DFT results

crystal  system  functional  remark  no. of broken back bonds (whole cell)
Cl-terminated Si$_{0.5}$Ge$_{0.5}$(100)-(2×1) (one Cl per dimer atom) after adsorption of 6.5 O atoms/nm²  simulation cell with a 1.23 nm² cross-section parallel to the surface  r2SCAN+rVV10  a rebuilt layer, which a real surface needn't reach; one random arrangement of the alloy  9
hydroxylated monoclinic ZrO$_2$ (-111) slab, 4.5 bridging OH per nm², 3.0 OH per nm² replaced by F  simulation cell with a 1.33 nm² cross-section parallel to the surface  r2SCAN+rVV10  -  0.0
initially bare amorphous InGaZnO4, after replacing 0.9 O per nm² by 2 Br each  1.16 nm² cell  r2SCAN+rVV10  one patch of a glass that a learned potential made  0.0
AlN(10-10) slab with 3.2 HBr per nm² adsorbed on its originally bare surface  simulation cell with a 0.93 nm² cross-section parallel to the surface  r2SCAN+rVV10  -  0.0
F-covered W(110) at a coverage of 1.2 F atoms/nm², starting from the clean surface  simulation cell with a 0.85 nm² cross-section parallel to the surface  r2SCAN+rVV10  -  0.0
O-covered Cu(111) at a coverage of 1.5 O atoms/nm², starting from the clean surface  simulation cell with a 0.66 nm² cross-section parallel to the surface  r2SCAN+rVV10  -  0.0
α-quartz SiO2(0001) with 9.7 geminal silanols per nm², after adsorbing 4.2 HF per nm²  1.44 nm² cell  r2SCAN+rVV10  a rebuilt layer, which a real surface needn't reach  1
I-covered Pt(111) at a coverage of 5.0 I atoms/nm², starting from the clean surface  simulation cell with a 0.80 nm² cross-section parallel to the surface  r2SCAN+rVV10  r2SCAN+rVV10's magnetism here may be an artefact  0.0
initially bare TiN(100), after adsorbing 1.4 O per nm²  0.71 nm² cell  r2SCAN+rVV10  a rebuilt layer, which a real surface needn't reach  1
hydroxylated monoclinic HfO$_2$ (001) slab, 7.6 bridging OH per nm², 1.9 OH per nm² replaced by Br  simulation cell with a 1.05 nm² cross-section parallel to the surface  r2SCAN+rVV10  -  0.0
Ge(100) slab with HCl uptake of 1.6 molecules per square nanometre, built from the bare p(2×2) surface with buckled dimers  simulation cell with a 1.28 nm² cross-section parallel to the surface  r2SCAN+rVV10  -  0.0
initially bare InP(110), after adsorbing 0.7 HF per nm²  1.47 nm² cell  r2SCAN+rVV10  -  0.0
initially clean NiO(100) with 2.9 nm⁻² of O replaced, each by 2 Cl  simulation cell with a 1.38 nm² cross-section parallel to the surface  r2SCAN+rVV10  a rebuilt layer, which a real surface needn't reach  3
H-passivated Si(111) slab, one H per top Si atom, with 3.5 HCl per square nanometre adsorbed on it  simulation cell with a 1.15 nm² cross-section parallel to the surface  r2SCAN+rVV10  a rebuilt layer, which a real surface needn't reach  5
Cl-substituted bixbyite In$_2$O$_3$(111) (initially bare, 5.1 O nm⁻² replaced, 2 Cl for each)  simulation cell with a 1.78 nm² cross-section parallel to the surface  r2SCAN+rVV10  a rebuilt layer, which a real surface needn't reach  3
NiAl (110) surface, bare before adsorption, with 1.1 × 10¹⁴ F atoms/cm² adsorbed  simulation cell with a 0.92 nm² cross-section parallel to the surface  r2SCAN+rVV10  -  0.0
restructured clean β-Ga$_2$O$_3$(010) after O-to-F exchange of 2.9 O nm⁻² at 2 F per O removed  simulation cell with a 1.37 nm² cross-section parallel to the surface  r2SCAN+rVV10  a rebuilt layer, which a real surface needn't reach  18
initially bare (10-10) surface of wurtzite ZnO after O→S exchange of 1.5 per nm²  simulation cell with a 1.34 nm² cross-section parallel to the surface  r2SCAN+rVV10  -  0.0
initially bare α-Al2O3(0001), after adsorbing 2.9 HBr per nm²  1.37 nm² cell  r2SCAN+rVV10  -  0.0
initially bare bixbyite Y2O3(111), after adsorbing 3.1 HCl per nm²  1.94 nm² cell  r2SCAN+rVV10  a rebuilt layer, which a real surface needn't reach  2
F-covered Al(110) at a coverage of 4.4 F atoms/nm², starting from the clean surface  simulation cell with a 0.90 nm² cross-section parallel to the surface  r2SCAN+rVV10  a rebuilt layer, which a real surface needn't reach  7
hydroxylated anatase TiO$_2$(001) with 4.7 terminal OH/nm² after adsorption of 3.1 HF/nm²  simulation cell with a 1.28 nm² cross-section parallel to the surface  r2SCAN+rVV10  -  0.0
initially bare Ru(0001), after adsorbing 11.9 H per nm²  0.76 nm² cell  r2SCAN+rVV10  -  0.0
β-Si$_3$N$_4$(0001) with 6.0 NH$_2$ and 6.0 NH per nm², in which Cl has replaced 6.0 NH$_2$ per nm²  simulation cell with a 1.50 nm² cross-section parallel to the surface  r2SCAN+rVV10  -  0.0
initially bare Mo(100), after adsorbing 1.3 N per nm²  0.79 nm² cell  r2SCAN+rVV10  r2SCAN+rVV10's magnetism here may be an artefact  0.0
initially bare cubic TaN(100) after substitution of 1.3 N per nm², each by 3 F  simulation cell with a 0.77 nm² cross-section parallel to the surface  r2SCAN+rVV10  r2SCAN+rVV10's magnetism here may be an artefact; the starting surface has a lower form  0.0
H-covered Ir(100) at a coverage of 13.6 H atoms/nm², starting from the clean surface  simulation cell with a 1.18 nm² cross-section parallel to the surface  r2SCAN+rVV10  -  0.0
4H-SiC(0001), with one H on each top Si atom, after adsorbing 2.0 O per nm²  simulation cell with a 0.98 nm² cross-section parallel to the surface  r2SCAN+rVV10  a rebuilt layer, which a real surface needn't reach; on the hexagonally stacked one of this polytype's two terraces  12